## titanium palladium telluride TiPdTe$_4$ [P$\bar{3}$m1, no. 164], cobalt atom occupying a palladium lattice site, site fraction 1/4
HSE06 hybrid DFT results
remark: doubtful: it includes the strain energy of another functional's geometry
substitution energy E$_{sub}$: 0.21 eV